Computed values

With DFT (r2SCAN), we obtain for Ir₂ZnAl [P4₂/mmc] an energy relative to the Fm-3m order of 4.023 meV/atom.